We ran HSE06 + Boltzmann transport with a constant mean free path on Zr9Ni11 in I4/m (r2SCAN structure) (remark: not checked against measurements) and found that its three-axis-averaged transverse orbital Δρ/ρ(0) at Bℓ = 100 T nm (ℓ the mean free path) is 4.8 %, its three-axis-averaged transverse orbital Δρ/ρ(0) at Bℓ = 1000 T nm (ℓ the mean free path) is 120 %, its relative resistivity change from orbital motion in a longitudinal magnetic field, averaged over three axes at Bℓ = 100 T nm is 2.4 % and its relative resistivity change from orbital motion in a longitudinal magnetic field, averaged over three axes at Bℓ = 1000 T nm is 31 %. When the gas-phase dissociative ionization e⁻ + SiEt2Cl2 → SiEt2Cl⁺ + Cl + 2 e⁻ is calculated with B2GP-PLYP-D3(BJ)//ωB97X-D3(BJ) (remark: not checked against measurements), the 0 K thermochemical limit for the reaction is 11.39 eV. We ran DFT-r2SCAN on Mg on Hf's site next to a vacancy of O in monoclinic HfO2 in P21/c (charge 0, on the O site with 3 Hf at 2.04 to 2.14 Å) (remark: such values missed their lab check) and found that its O 1s binding energy shift from the defect-free crystal in the initial-state approximation, for one atom 3.1 Å from the defect centre (lower value of 2 site types at this distance) is -0.51 eV, its O 1s BE(defective) − BE(pristine), initial state only, single atom, higher-valued of 2 kinds of site at 3.1 Å from the defect centre is 0.03 eV, its O 1s binding energy shift from the defect-free crystal in the initial-state approximation, for one atom 3.2 Å from the defect centre (lower value of 2 site types at this distance) is 0.23 eV, its O 1s BE(defective) − BE(pristine), initial state only, single atom, higher-valued of 2 kinds of site at 3.2 Å from the defect centre is 0.56 eV, its initial-state shift in O 1s core-electron binding energy (ΔCEBE) from its perfect-crystal value, for a single atom 3.3 Å from the defect center is 0.04 eV and its initial-state shift in O 1s core-electron binding energy (ΔCEBE) from its perfect-crystal value, for a single atom 5.2 Å from the defect center is 0.49 eV. When the elementary step CHCHCHCHCHCH* → 2CHCHCH* on the Cu(111) surface is calculated with rev-vdW-DF2, the TS bond distance of the cleaving C–C bond is 2.16 Å, the magnitude of the imaginary vibrational wavenumber at the saddle point, slab kept rigid is 171 cm⁻¹, the net adsorbate charge at the transition state from Bader analysis is -1.34 e and the zero-point energy contribution to the forward activation barrier is -0.09 eV. When an O atom (bonded to 2 In and 1 Ga; 3.95 Å from the defect) at interstitial H (charge +1; as a hydroxyl; nearest metals In at 2.4 Å, In at 2.6 Å, Ga at 2.7 Å, In at 3.1 Å and In at 3.3 Å) in non-crystalline In–Ga–Zn oxide with [In]:[Ga]:[Zn] = 2:2:1 is calculated with LAK on r2SCAN geometries (remark: such values missed their lab check; a learned potential made the glass; includes a lasting rearrangement of the glass), the ¹⁷O NMR quadrupolar coupling parameter C_Q is 4.89 MHz. When rock salt GaN with Yb on 25% of the cation sites (stress-free, one quasi-random Ga36Yb12N48 cell) is calculated with DFT (LDA) (remark: not checked against measurements), the cell parameter a is 4.366 Å. When the reaction Ru(EtCp)2 → C14H17Ru* + H* (by C-H scission, and then H2O leaves to the gas; Ru(EtCp)2 = bis(ethylcyclopentadienyl)ruthenium) at a full inhibitor layer of aniline (bound by aniline + OH* → C6H6N* + H2O; 3.6 per nm²), less one molecule per cell, on native cobalt oxide, modelled as wurtzite CoO(0001) with 5.7 bridging OH/nm² (1.40 nm² supercell) is calculated with HSE06-D3(BJ)//r2SCAN+rVV10 (remark: not checked against measurements; an unconfirmed saddle; the reference layer relaxed to a lower form), the transition-state energy referenced to the reactants at infinite separation is 0.87 eV, the activation barrier relative to the adsorbed state is 1.98 eV and the change in transition-state energy due to the inhibitor (inhibited − uninhibited, most favorable site on each) is 0.72 eV. We ran DFT-HSE06 on interstitial O near the a-Al2O3/a-InGa3Zn2O8 interface (1.2 Å into the amorphous Al2O3 from interface 2, bonded to 1 Ga + 1 O + 1 Zn at charge +2, bonded to 2 Al + 1 Zn at charge -2) (remark: one site in one model; a metastable level; the glass itself may hold the carrier; not converged with the cell's size; this method missed its lab check; includes rebonding) and found that its ΔQ (0/-1) is 14.7 amu^½ Å. When the gas-phase reaction Ga(NMe2)3 → Ga(NMe2)2 + NMe2 is calculated with a collision-limit estimate on ωB97M-V//PBE0-D3(BJ) (remark: not checked against measurements), the common logarithm of an upper bound on the high-pressure-limit rate constant in s⁻¹ at 200 °C is -13.7, the common logarithm of an upper bound on the high-pressure-limit rate constant in s⁻¹ at 300 °C is -7.7 and the common logarithm of an upper bound on the high-pressure-limit rate constant in s⁻¹ at 400 °C is -3.5. We ran r2SCAN+rVV10 on rescaled r2SCAN geometries on the bound vacancy–chlorine pair in cubic Mo (molybdenum) in Im-3m (remark: not checked against measurements) and found that its log₁₀ cv for 50% Cl trapping at 100 °C (cv in vacancies per host atom) is -85.8, its log₁₀ cv for 50% Cl trapping at 400 °C (cv in vacancies per host atom) is -47.9 and its log₁₀ cv for 50% Cl trapping at 800 °C (cv in vacancies per host atom) is -30.3. We ran ωB97M-V without VV10//ωB97X-D3(BJ) on gaseous SiH(OEt) (name: ethoxohydridosilicon) and found that its dipole moment μ is 1.66 D. We ran optB88-vdW//r2SCAN+rVV10 on (dimethylamino)trimethylsilane adsorbed on 2×1-reconstructed Si(100) with both atoms of each dimer terminated by one H apiece (1.18 nm² supercell) (remark: not checked against measurements) and found that its adsorption energy for molecular (undissociated) adsorption, negative if favorable is -0.61 eV.